- ZnRu₅W₂B₂ (space group P4/mbm, No. 127): r²SCAN W 5d electron count per atom (filled states) 4.7, band center ε_5d − E_F of occupied W states -3.10 eV, Ru 4d electron count per atom (filled states) 7.3, band center ε_4d − E_F of occupied Ru states -3.12 eV, Zn 3d electron count per atom (filled states) 9.9, band center ε_3d − E_F of occupied Zn states -7.13 eV
- Li₂GeTeO₆ (space group R3, No. 146): r²SCAN Te 5p electron count per atom (filled states) 1.3, occupied Te 5p band center relative to the valence band maximum -4.78 eV, O 2p electron count per atom (filled states) 5.0, occupied O 2p band center relative to the valence band maximum -1.96 eV
- KP₂TeO₈ (space group P3̄, No. 147): r²SCAN Te 5p electron count per atom (filled states) 1.5, occupied Te 5p band center relative to the valence band maximum -8.23 eV, O 2p electron count per atom (filled states) 4.9, occupied O 2p band center relative to the valence band maximum -4.08 eV
- HfTeS₄ (space group P2/m, No. 10): r²SCAN+rVV10 Hf 5d electron count per atom (filled states) 2.6, Te 5s electron count per atom (filled states) 2.0, occupied Te 5s band center relative to the valence band maximum -11.39 eV, Te 5p electron count per atom (filled states) 2.9, S 3p electron count per atom (filled states) 4.6, occupied S 3p band center relative to the valence band maximum -2.83 eV